Calculated properties

formula, symmetry, theory, calculated E_gap [eV]
Cs2PdNiH6, P-3m1, r2SCAN, 0.4